First-principles data

NbRu2Zn intermetallic (space group Fm-3m) | HSEsol | elastic modulus C44 122.6 GPa | Poisson's ratio (Voigt–Reuss–Hill average) 0.323 | longitudinal wave velocity of the polycrystalline aggregate 6.105 km s⁻¹ | v_t (polycrystal) 3.122 km s⁻¹ | Debye temperature (elastic) 431.4 K
Cd3Zn3S2Te4 (space group P3m1) | PET-OMat-S (machine-learned potential) | elastic modulus C44 15.82 GPa | Poisson's ratio (Voigt–Reuss–Hill average) 0.324 | longitudinal wave velocity of the polycrystalline aggregate 3.536 km s⁻¹ | v_t (polycrystal) 1.803 km s⁻¹ | Debye temperature (elastic) 194.6 K
MgCoPt2B (space group P4/mmm), on the lattice of MgCoNi2B | PET-OMat-S (machine-learned potential) | elastic modulus C44 98.75 GPa | Poisson's ratio (Voigt–Reuss–Hill average) 0.340 | longitudinal wave velocity of the polycrystalline aggregate 6.280 km s⁻¹ | v_t (polycrystal) 3.092 km s⁻¹ | Debye temperature (elastic) 460.5 K
SrAuZn2Ga intermetallic (space group I4mm) | PET-OMat-S (machine-learned potential) | elastic modulus C44 21.83 GPa | Poisson's ratio (Voigt–Reuss–Hill average) 0.347 | longitudinal wave velocity of the polycrystalline aggregate 3.297 km s⁻¹ | v_t (polycrystal) 1.594 km s⁻¹ | Debye temperature (elastic) 191.9 K
WAl4 intermetallic (space group I4/m) | MACE-MPA-0 (machine-learned potential) (remark: doubtful: the cell is unstable against strain in DFT) | elastic modulus C44 120.6 GPa | Poisson's ratio (Voigt–Reuss–Hill average) 0.259 | longitudinal wave velocity of the polycrystalline aggregate 6.627 km s⁻¹ | v_t (polycrystal) 3.781 km s⁻¹ | Debye temperature (elastic) 511.9 K
Nb3CrAl2C2 (niobium chromium aluminum carbide) (space group P3m1) | SevenNet-0 (machine-learned potential) | elastic modulus C44 60.15 GPa | Poisson's ratio (Voigt–Reuss–Hill average) 0.352 | longitudinal wave velocity of the polycrystalline aggregate 6.367 km s⁻¹ | v_t (polycrystal) 3.040 km s⁻¹ | Debye temperature (elastic) 423.2 K
Al6PAs5 (space group R3) | PET-MAD-S 1.6 (machine-learned potential) | elastic modulus C44 33.31 GPa | Poisson's ratio (Voigt–Reuss–Hill average) 0.256 | empirical Vickers hardness estimate 6.231 GPa | longitudinal wave velocity of the polycrystalline aggregate 6.008 km s⁻¹ | v_t (polycrystal) 3.442 km s⁻¹ | Debye temperature (elastic) 403.0 K
Nb2MoIr intermetallic (space group Fm-3m) | HSE06 | elastic modulus C44 108.2 GPa | Poisson's ratio (Voigt–Reuss–Hill average) 0.310 | longitudinal wave velocity of the polycrystalline aggregate 5.850 km s⁻¹ | v_t (polycrystal) 3.072 km s⁻¹ | Debye temperature (elastic) 405.0 K
Sc3CoAl3Ge2 (space group P-62m) | PET-OMat-S (machine-learned potential) | elastic modulus C44 92.06 GPa | Poisson's ratio (Voigt–Reuss–Hill average) 0.207 | longitudinal wave velocity of the polycrystalline aggregate 6.583 km s⁻¹ | v_t (polycrystal) 4.003 km s⁻¹ | Debye temperature (elastic) 511.4 K
Ta4ZrC4 (tantalum zirconium carbide) (space group I4/m) | PET-MAD-S 1.6 (machine-learned potential) | elastic modulus C44 82.35 GPa | Poisson's ratio (Voigt–Reuss–Hill average) 0.280 | longitudinal wave velocity of the polycrystalline aggregate 5.548 km s⁻¹ | v_t (polycrystal) 3.068 km s⁻¹ | Debye temperature (elastic) 437.4 K
ordered Cd0.125Hg0.375Zn0.5Te (space group P3m1) | SevenNet-0 (machine-learned potential) | elastic modulus C44 9.74 GPa | Poisson's ratio (Voigt–Reuss–Hill average) 0.370 | longitudinal wave velocity of the polycrystalline aggregate 2.799 km s⁻¹ | v_t (polycrystal) 1.271 km s⁻¹ | Debye temperature (elastic) 133.1 K
TiSnSe (space group P4/nmm) | PBEsol | elastic modulus C44 26.71 GPa | Poisson's ratio (Voigt–Reuss–Hill average) 0.300 | longitudinal wave velocity of the polycrystalline aggregate 4.816 km s⁻¹ | v_t (polycrystal) 2.575 km s⁻¹ | Debye temperature (elastic) 317.0 K